DFT results

[r2SCAN] 4H-SiC (space group P63mc), Ga on Si's site next to interstitial H, 4H polytype, charge 0, on the Si site with 4 C at 1.89 to 1.90 Å, atom: C with 1 H at 1.10 Å and 3 Si at 1.87 to 1.89 Å, 1.1 Å from the defect: QTAIM atomic charge of C in the ground state = -2.04 e, change in C Bader charge relative to the perfect crystal = 0.73 e